Simulation summary

ordered HfSe₀.₅S₁.₅ (space group P3̄m1) by r2SCAN+rVV10 -> hafnium phonon band centre 111 cm-1, selenium phonon band centre 161 cm-1, sulfur phonon band centre 262 cm-1
SBN50 (space group P4/mmm), hole transport by HSE06+SOC -> Seebeck coefficient α for a doping density of 1e+18/cm³ at 900 K 844 uV/K, Seebeck coefficient α for a doping density of 1e+19/cm³ at 900 K 646 uV/K, Seebeck coefficient α for a doping density of 1e+20/cm³ at 900 K 448 uV/K, Seebeck coefficient α for a doping density of 1e+21/cm³ at 900 K 248 uV/K
Pd₂CrO₆ (space group P1̄) by r2SCAN+rVV10 -> magnetic moment 0.22 μ_B/atom
LaCuZnP₂ (space group P3m1), at T = 600 K by r²SCAN -> lattice thermal conductivity along the a axis within a single 100 nm grain 2.3 W m-1 K-1, single-grain lattice thermal conductivity κ_l (b axis, 100 nm grain) 2.3 W m-1 K-1, intragranular κ_lat along the c axis (grain size 100 nm) 1.1 W m-1 K-1
Hf₆N (space group P3̄1m) by r²SCAN -> percent a-axis strain at 1% volumetric strain 0.34, percentage change in lattice constant c for a volume change of 1% 0.31
NaNd₂RuO₆ (space group P2₁/c), at T = 600 K by r²SCAN -> 100 × F_cubic/F_harmonic at classical thermal displacements 22, 4ph percentage of the scattering rate of heat-carrying modes 14, percentage of κ_lat carried by phonon coherences 28
Tb₂MgGe₂ (space group P4/mbm), hole transport by r2SCAN+SOC (remark: The undoped crystal's own electrons and holes change the coefficient by 10 μV/K or more up to 10²¹ per cm³ at 300 K, up to 10²¹ at 600 K and up to 10²¹ at 900 K, and the second set's often at heavier doping and lower temperature too. Those values hang on the overlap, and on giving electrons and holes the same relaxation time. r2SCAN can close a real gap. In the DFT code and without spin-orbit coupling, HSE06 gives these bands no gap) -> Seebeck coefficient α for a doping density of 1e+18/cm³ at 300 K 3 uV/K, Seebeck coefficient α for a doping density of 1e+19/cm³ at 300 K 3 uV/K, Seebeck coefficient α for a doping density of 1e+20/cm³ at 300 K 3 uV/K, Seebeck coefficient α for a doping density of 1e+21/cm³ at 300 K 2 uV/K
NaMgBO₃ (space group C2/c) by r²SCAN -> heat capacity per unit mass at constant volume and 298 K 0.957 kJ/(kg K)
Ag₂Ga₂Te₃S (space group C2), at T = 300 K by r2SCAN+rVV10 -> lattice thermal conductivity κ_L in the a direction 0.77 W m-1 K-1, b-axis lattice thermal conductivity 0.82 W m-1 K-1, κ_lat (c axis) 0.72 W m-1 K-1
6H hexagonal perovskite Ba₃SrTa₂O₉ by r²SCAN -> d_NN(Ta–O) 1.89 Å, d_NN(Sr–O) 2.44 Å, d_NN(Ba–O) 2.68 Å
Li3P7 (space group P212121), holes by r2SCAN+SOC -> maximum PF/τ at 300 K 6.2 ×10¹⁰ W/(m K² s), maximum PF/τ at 600 K 13 ×10¹⁰ W/(m K² s), maximum PF/τ at 900 K 17 ×10¹⁰ W/(m K² s)
AgAlCr₄Se₈ (space group F4̄3m) by r2SCAN and HSE06 -> largest ω_LO among the polar modes 336 cm-1